Simulation summary

Ga-P bond-breaking step in wet etching of GaP (modeled by the Ga(OH)2(H2O)-PH2 cluster) by liquid water, 3 further explicit waters, in pure water, hydrolysis by ωB97M-V/SMD//B3LYP-D4 (remark: this method missed its lab check; includes the metal's uptake of water; the metal may hold too few waters) → Gibbs energy of the reactant complex relative to the separated reactants (25 °C) -5.4 kJ/mol, Gibbs energy of the first transition state relative to the separated reactants (H transfer, 25 °C) 66.6 kJ/mol, Gibbs energy of the intermediate relative to the separated reactants (with the bond whole and no new group other than water on the metal, 25 °C) 6.6 kJ/mol, Gibbs energy of the product complex relative to the separated reactants (25 °C) -8.3 kJ/mol
HfZrO4 (Pc), F on O's site next to Ga on Hf's site, polar orthorhombic phase, Hf and Zr in alternate (001) planes, charge 0, on the O site with 2 Hf at 2.04 to 2.13 Å and 1 Zr at 2.17 Å by r²SCAN (remark: such values missed their lab check) → initial-state O 1s binding-energy shift from the perfect crystal (one atom 3.2 Å from the defect's centre, the lower in value of 2 sorts there) -0.41 eV, initial-state O 1s binding-energy shift from the perfect crystal (one atom 3.2 Å from the defect's centre, the higher in value of 2 sorts there) 0.05 eV, initial-state O 1s binding-energy shift from the perfect crystal (one atom 3.3 Å from the defect's centre, the lower in value of 2 sorts there) 0.02 eV, initial-state O 1s binding-energy shift from the perfect crystal (one atom 3.3 Å from the defect's centre, the higher in value of 2 sorts there) 0.11 eV, initial-state O 1s binding-energy shift from the perfect crystal (one atom 3.7 Å from the defect's centre) 0.06 eV, initial-state O 1s binding-energy shift from the perfect crystal (one atom 3.9 Å from the defect's centre) 0.00 eV
clean TiN(100), reaction MoCl5 → MoCl4* + Cl* at a full inhibitor layer of acetylacetone (enol) (bound by Hacac → C5H7O2* + ½ H2; 3.4 per nm²), less one molecule per cell,, 1.78 nm² cell by r2SCAN+rVV10 (remark: not checked against measurements) → reaction energy (from the separated reactants to the adsorbed products) -5.31 eV
adsorbed SiH2I2 on Mo(111) by detailed balance with unit sticking on rev-vdW-DF2 (remark: this method missed its lab check on binding energies; some starts fell apart, so it may be short-lived) → log10 of the desorption rate constant in s⁻¹ (200 °C) 3.0, log10 of the desorption rate constant in s⁻¹ (300 °C) 5.2, log10 of the desorption rate constant in s⁻¹ (400 °C) 6.8
ZrO2 (polar orthorhombic, No. 29) doped with Ga on 6.25% of cation sites and F on 3.12% of anion sites, stress-free, one quasi-random Zr30Ga2O62F2 cell, single domain, axis 1 the long one and 3 along the polarization as counted from fluorite by r2SCAN+rVV10 (remark: not checked against measurements) → piezoelectric constant d33 -2.3 pm/V, piezoelectric constant d31 -4.6 pm/V, piezoelectric constant d32 -3.0 pm/V, piezoelectric constant d15 -5.9 pm/V, piezoelectric constant d24 10.5 pm/V, piezoelectric constant d33,f of a clamped film (along c) -4.45 pm/V
Al0.67Sc0.33N (wurtzite), Lu content 12.5% of cation sites, stress-free, one quasi-random Al26Sc16Lu6N48 cell, uniform polarization reversal through the layered hexagonal structure by LDA (remark: the same calculation in r2SCAN+rVV10 missed its lab check; real films switch at far lower fields) → intrinsic coercive field from the path's steepest slope (forward) 6.1 MV/cm, intrinsic coercive field from the path's steepest slope (backward) 5.7 MV/cm
amorphous In-Zn oxide (In:Zn = 1:2), O atom (neighbours In at 2.15 Å (which has 4 O), In at 2.17 Å (5 O), In at 2.23 Å (4 O); 4.99 Å from the defect) with the most spin in its sphere at an O vacancy (charge +1; the missing O was bonded to 2 In and 2 Zn; nearest metals Zn at 2.1 Å, Zn at 2.2 Å, In at 2.3 Å, In at 2.6 Å and Zn at 3.3 Å) by HSE06 on r2SCAN geometries (remark: not checked against measurements; a learned potential made the glass; it may ionize in a larger cell; this form is never the stable one in HSE06) → isotropic ¹⁷O hyperfine coupling -127 MHz, principal ¹⁷O hyperfine value (smallest in size) -98.0 MHz, principal ¹⁷O hyperfine value (middle in size) -98.0 MHz, principal ¹⁷O hyperfine value (largest in size) -184 MHz
gaseous BiF, name: bismuth monofluoride by binary-encounter-Bethe (BEB) theory on Hartree-Fock orbitals with an ωB97M-V threshold (remark: not checked against measurements) → peak total electron-impact ionization cross section 5.55 Å², electron energy at the peak of the ionization cross section 64 eV
formation of surface-bound Al(CH3)2 and acac fragments from Al(acac)(CH3)2 adsorbed on the Al/Rh-terminated (110) facet of RhAl, acac: acetylacetonate by harmonic transition-state theory on rev-vdW-DF2 (remark: this method missed its lab check on barriers; only an estimate, as no saddle converged) → log10 of the forward rate constant in s⁻¹ (200 °C) 2.8, log10 of the forward rate constant in s⁻¹ (300 °C) 5.0, log10 of the forward rate constant in s⁻¹ (400 °C) 6.6, log10 of the backward rate constant in s⁻¹ (300 °C, per site at unit coverages) 9.6, log10 of the reaction probability per collision from the gas (300 °C) -2.8
diamond cubic silicon (Fd-3m, no. 227), Sn-vacancy pair (Sn(Si)–V(Si)), charge 0, spin 1, about D3d symmetry, nucleus: Sn with 6 Si at 2.86 Å, part of the defect, 2.86 Å from the atom with the most spin by HSE06 (remark: the ground state is unsure; the isotropic part lacks core polarization) → principal ¹¹⁹Sn hyperfine value (smallest in size) 547 MHz, principal ¹¹⁹Sn hyperfine value (middle in size) 571 MHz, principal ¹¹⁹Sn hyperfine value (largest in size) 571 MHz
polar orthorhombic (Pca21) Hf0.5Zr0.5O2 with La on 3.12% of the cation sites, Ga on 3.12% of the cation sites and compensating vacancies on 1.56% of the O sites, stress-free, one quasi-random Hf15Zr15LaGaO63 cell, single domain, axis 1 the long one and 3 along the polarization as counted from fluorite by PBEsol (remark: not checked against measurements) → elastic constant C44 83 GPa, elastic constant C55 81 GPa, elastic constant C66 112 GPa
H-covered Si(110), neutral Sn atom on Si's site, 1.25 nm² cell by r2SCAN+rVV10 (remark: its k-points omit Γ, so the gap may be too wide) → highest occupied level of the slab (with Sn in the sixth atomic layer, relative to vacuum) -4.99 eV, lowest unoccupied level of the slab (with Sn in the sixth atomic layer, relative to vacuum) -3.51 eV
single-layer SnTe with the SnS-type structure, at +1% biaxial strain, in a form with the polar displacement turned along the zigzag axis, on the polar form's lattice by r2SCAN+rVV10 (remark: not checked against measurements) → energy relative to the polar form 16.50 meV per 4-atom cell
a-Al2O3 (7.2 OH/nm²), reaction O-H* + WF6 → O-WF5* + HF at a full inhibitor layer of aniline (bound by aniline + OH* → C6H6N* + H2O; 4.5 per nm²), less one molecule per cell,, 1.11 nm² cell by rev-vdW-DF2//r2SCAN+rVV10 (remark: not checked against measurements; from a constrained structure, not a true saddle; one patch of a glass that a learned potential made; the slab has a lower form; the true top may be higher) → transition-state energy (relative to the separated reactants) 1.13 eV, activation barrier (from the adsorbed state) 1.64 eV, shift of the transition-state energy by the inhibitor (inhibited less uninhibited surface, each at its best site) 1.59 eV
SiO2/Si(001) structure after nitridation, N atom (bonded to 3 Si at 1.75 to 1.78 Å; 3.4 Å from the defect's centre; 2.1 Å into the amorphous SiO2 from the interface) at a Si dangling bond (backed by three Si, a centre of the Pb family) (charge 0; spin moment 1 μB; 1.0 Å into the Si from the interface) in a stack by r2SCAN ΔSCF on HSE06 geometries (remark: atoms' shifts narrowly missed their lab check; one small model of the interface; the mean of any spin-split line) → core-level N 1s binding-energy shift (relative to the same atom without the defect) 0.00 eV
formation of P(O)(OH)2(OGe(OH)2(GeH3)) and GeH4 from H3PO4 and Ge(OH)2(GeH3)2 in water, undissociated molecules at 1 mol/L in pure water, no explicit solvent by r2SCAN-D4/SMD//B3LYP-D4 (remark: checked against only a few measurements) → Gibbs energy of reaction at 25 °C -32.6 kJ/mol